O vacancy near the interface of an amorphous HfO2 layer on a MoS2 monolayer, 6.1 Å into the amorphous HfO2 from interface 2, at a site bonded to 3 Hf / HSE06+D3(BJ) (remark: one site in one model; one charge is only metastable; this method missed its lab check; includes rebonding) / optical (0 → +1) transition level above the monolayer MoS2 VBM: 1.77 eV / Franck-Condon relaxation energy in charge state +1 after the vertical transition from 0: 1.30 eV / ΔQ = (Σ m_i ΔR_i²)^½ between charge states +1 and 0: 9.4 amu^½ Å
AlH2F on Al/Ru-terminated RuAl(110) / RPBE//rev-vdW-DF2 (remark: the same calculation in rev-vdW-DF2 missed its lab check) / surface binding energy of the adsorbate, E_b (negative if bound): -3.28 eV / E_f [reference phases: Al(s), HF(g), H2(g)]: -3.70 eV
VSi2 (P6222), F migration by the interstitial mechanism / RPBE on rescaled r2SCAN geometries (remark: not checked against measurements; reaching this path from the most stable site may cost more) / 3D migration energy barrier E_m without zero-point correction: 0.48 eV / migration energy E_m for three-dimensional diffusion including r2SCAN ZPE: 0.46 eV
non-crystalline Al2O3 layer over a non-crystalline InGaZn4O7 underlayer, Ga atom (bonded to 3 O at 1.88 to 2.06 Å and 1 Zn at 2.38 Å; 1.7 Å from the defect's centre; 2.2 Å into the amorphous InGaZn4O7 from the interface) at an O vacancy (charge 0; 1.0 Å into the amorphous InGaZn4O7 from the interface) in a stack / r2SCAN ΔSCF on HSE06 geometries (remark: atoms' shifts narrowly missed their lab check; one small model of the interface; includes a wider rearrangement of the stack; atoms move off their sites) / Ga 2p core-level shift relative to the same atom in the defect-free structure: -0.71 eV
amorphous In-Ga-Zn oxide (In:Ga:Zn = 2:3:1), Ga atom (bonded to 4 O; 2.99 Å from the defect) at an O vacancy holding one H (charge -1; as H on metal; the missing O was bonded to 3 In; nearest metals In at 1.8 Å, In at 2.3 Å, In at 2.5 Å, Zn at 2.9 Å and Ga at 3.0 Å) / HSE06 on r2SCAN geometries (remark: such values missed their lab check; a learned potential made the glass; metals trap two of the electrons, and in HSE06 such forms are almost never as stable as charge +1) / nuclear quadrupole coupling constant C_Q of ⁷¹Ga: 18.4 MHz
beta-Si3N4 (P63/m), C on Si's site next to C on Si's site, net spin 0 μB at charge 0 and 1 μB at charge -1, in a metastable form at charge -1 / HISS (remark: one charge is never the lowest (negative U); the pair isn't bound at some charges; such values missed their lab check) / vertical transition energy for radiative electron capture, initial charge state 0: 1.53 eV / vertical electron photoionization energy of the defect in charge state -1: 3.57 eV / vertical emission energy for radiative hole capture at charge state -1: 3.05 eV / Franck-Condon photoionization energy for hole release from charge 0: 5.09 eV
lone Zn adatom at a square-microfaceted A step on Al(111) / transition-state theory on RPBE with r2SCAN+rVV10's prefactor (remark: the same calculation in r2SCAN+rVV10 missed its lab check on barriers) / downhill hop rate across the step edge, per path, 25 °C: 4.2e+10 s⁻¹ / downhill hop rate across the step edge, per path, 100 °C: 9e+10 s⁻¹
the reaction Rh(Me-amd)(CO)* → Rh(Me-amd)* + CO* on Si-terminated MnP-type RhSi(011) (axes b < a < c) precovered with 15.2 Si per nm², 1.58 nm² cell, Me-amd: N,N'-dimethylacetamidinate / RPBE//rev-vdW-DF2 (remark: the surface itself rearranges; the barrier may be far too high, as the path may not begin at the reactant's lowest pose) / reverse activation energy relative to the separately adsorbed products: 0.14 eV
amorphous In-Ga-Zn oxide (In:Ga:Zn = 2:1:2), H atom (neighbours In at 1.90 Å (which has 5 O); nearest O at 2.28 and 2.56 Å; H at 1.264 Å) at two interstitial H from a split H2 (charge 0; as one H on metal and a hydroxyl; the metals nearest to either H are In at 1.9 Å, Zn at 2.4 Å, Zn at 2.4 Å, Zn at 2.5 Å and Zn at 2.5 Å) / LAK on r2SCAN geometries (remark: such values missed their lab check, which had only other elements; a learned potential made the glass) / ²H C_Q: 0.037 MHz / quadrupole asymmetry parameter η: 0.73
Ir(100) surface with adsorbed 1,3-cyclohexadiene, 1.86 nm² cell, chd: 1,3-cyclohexadiene / rev-vdW-DF2 (remark: not checked against measurements; a forced packing, past saturation) / mean adsorption energy per adsorbate at 3.2 per nm² (negative values mean binding): -2.20 eV / mean adsorption energy per adsorbate at 4.3 per nm² (negative values mean binding): -1.31 eV
cubic Y2O3 (Ia-3), oxygen–yttrium divacancy (V_{O}–V_{Y}), charge -2, spin 1/2, on the Y site with 6 O at a mean 2.28 Å, about C1 symmetry, nucleus: O with 4 Y at 2.22 to 2.34 Å, 4.29 Å from the atom with the most spin / r2SCAN on HSE06 geometries (remark: in a test radical the isotropic part was over 25% off the all-electron value) / Fermi contact hyperfine coupling a_iso of ¹⁷O: -12.6 MHz / ¹⁷O anisotropic hfi parameter (A∥ − a)/2: -2.84 MHz
CH3O adsorbed on Rh(111) precovered with 1.3 acac per nm², 1.57 nm² cell, acac: acetylacetonate / RPBE//rev-vdW-DF2 (remark: the same calculation in rev-vdW-DF2 missed its lab check on clean surfaces) / reaction energy to form it from the gases CH4, H2O and H2: 1.81 eV
As2Se3 glass, reaction As-Se + H2 → As-H + H-Se of one molecule with one As-Se bond, at one 2.45 Å bond picked as typical, with the attacked As bonded to 3 Se, and the leaving Se to 2 As at an angle of 85° to the bond, with the molecule beside it, before it reacts / r2SCAN+rVV10 (remark: a learned potential made the glass) / net atomic charge on the attacked As (Bader): 0.57 e / net atomic charge of the leaving Se from Bader analysis: -0.34 e / Bader charge on the attacking H atom of the molecule: -0.05 e / Bader effective charge of the H atom that undergoes transfer: 0.01 e
isolated Ru atom adsorbed on 1L-WS2 at +1.5% biaxial strain / r2SCAN+rVV10 / closest S separation at the diffusion saddle point (lowest-barrier hop): 2.32 Å / transition-state height above the clean surface's topmost atom, for the lowest-barrier hop: 1.61 Å / net Bader charge at the saddle point of the lowest-energy hopping path: 0.35 e / abs(m_s) of the adatom from Hirshfeld partitioning, saddle point of the lowest-barrier hop: 1.64 μB
quartz (SiO2) (P3221), complex formed by substitutional phosphorus on the silicon site and substitutional sulfur on the oxygen site (P_{Si}–S_{O}), charge 0, spin 1/2, about C1 symmetry, nucleus: P with 3 O at 1.59 to 1.63 Å and 1 S at 2.23 Å, part of the defect and with the most spin / HSE06 hybrid DFT (remark: this charge is never the stable one) / local spin population from Voronoi analysis: 0.400 electrons / N_s↑ − N_s↓ in the atom's PAW sphere: 0.122 electrons / p-projected spin magnetization within the atom's PAW sphere: 0.130 electrons / atomic d spin population ρ_d (PAW sphere): 0.032 electrons
amorphous InGaZnO_x (In/Ga/Zn molar ratio 1/4/1), Ga atom (bonded to 5 O and 1 H; to 5 O without the defect; 1.65 Å from the defect) at interstitial H (charge -1; as H on metal; nearest metals Ga at 1.6 Å, Ga at 1.6 Å, Ga at 2.5 Å, Ga at 3.1 Å and Ga at 3.3 Å) / HSE06 on r2SCAN geometries (remark: such values missed their lab check; a learned potential made the glass; usually not the lowest form at this charge; includes a lasting rearrangement of the glass) / nuclear quadrupole coupling constant C_Q of ⁷¹Ga: 12.2 MHz
Nb4N3 (I4/mmm), dissolved V, rich limits set by the pure elements or spontaneous vacancies, ignoring other compounds / PBEsol on r2SCAN geometries (remark: not checked against measurements) / Nb-rich equilibrium activation enthalpy of interstitial diffusion, with its most stable site as the zero of energy: 7.53 eV / N-rich equilibrium activation enthalpy of interstitial diffusion, with its most stable site as the zero of energy: 9.56 eV
reaction SiBrI* → SiI* + Br* on Si-terminated ZrSi2(021) (axes c < a < b) / optB88-vdW//rev-vdW-DF2 (remark: not checked against measurements) / reaction energy at infinite separation of the adsorbed species: -0.89 eV
fluorinated monoclinic HfO2(001), with 7.6 bridging F per nm², O atom (bonded to C, and to Hf of the surface; accepting an H bond from O) of intact adsorbed hexafluoroacetylacetone (enol), coverage 0.95 per nm² / r2SCAN+rVV10 (remark: one of several forms of this termination; the surface is metastable, as it has a lower form; at best metastable, as a reacted form is lower) / internuclear distance of the oxygen-carbon bond: 1.32 Å / O–Hf(surf) bond length: 2.06 Å / d(H···A) of the H-bond accepted from O: 2.08 Å / height relative to the topmost heavy atom of the surface before adsorption: 1.0 Å
boundary diffusion of N in hcp Ru along the (10-13)[1-210] symmetric tilt boundary / r2SCAN meta-GGA (remark: this method missed its lab check) / segregation energy from the Ru lattice interior, most stable bulk site as reference (negative = stable segregation): -1.35 eV
the reaction Mo(N(CH3)2)* + H* → Mo* + HN(CH3)2* on Mo/Si-terminated tetragonal MoSi2(110) / harmonic transition-state theory on optB88-vdW//rev-vdW-DF2 (remark: the same calculation in rev-vdW-DF2 missed its lab check on barriers; the saddle is only one stage's, and another may be higher; DFT didn't follow the whole path) / base-10 logarithm of the per-site forward rate constant in s⁻¹ at 200 °C and unit coverages: 1.0 / base-10 logarithm of the per-site forward rate constant in s⁻¹ at 300 °C and unit coverages: 2.9 / base-10 logarithm of the per-site forward rate constant in s⁻¹ at 400 °C and unit coverages: 4.3 / log10 of the reverse reaction rate per site in s⁻¹ at unit coverages and 300 °C: 8.5
bare rutile TiO2(110), ordered monolayer of the carboxylic acid C11H5F17O2 (R-COOH → RCOO* + H*, R = 1H,1H,2H,2H-perfluorodecyl, H* on a surface anion), 3.49 molecules per nm², 2 per cell / optB88-vdW on rev-vdW-DF2 geometries (remark: not checked against measurements; sensitive to the slab's thickness; protons moved, so the layer isn't quite the equation's product) / reaction energy per molecule relative to the uncoated surface and gas-phase molecules (negative = favorable): -2.77 eV
clean Cu(100) single-crystal surface, ordered monolayer of the thiol C7H8S (R-SH → RS* + ½ H2, R = benzyl) / rev-vdW-DF2 (remark: this kind of calculation missed its lab check; without the metal adatoms that real thiolates bind) / energetically most favorable coverage on a per-molecule basis (out of 3.94, 4.51 and 5.26): 3.94 molecules/nm²
GaN (P63mc) with Ti on 6.25% of the Ga sites (2.7×10²¹ cm⁻³), periodic array of neutral dopants, at the undoped r2SCAN lattice, site symmetry m, no spin-orbit coupling / HSE06 on r2SCAN geometries (remark: not checked against measurements; another form is close in energy, and other methods may prefer it; other states lie between the host-like edges) / calculated E_LUMO − E_HOMO of the doped cell over the sampled k-points: 0.567 eV